{"formula": "a-InGaZnO4", "case": "O atom (bonded to 1 In, 1 Ga and 2 Zn at 1.86 to 2.38 Å), quenched sample no. 7, free of defects", "xc": "r²SCAN", "remark": "such values missed their lab check; a learned potential made the glass", "NQCC C_Q for ¹⁷O [MHz]": 3.86, "electric field gradient asymmetry parameter": 0.72}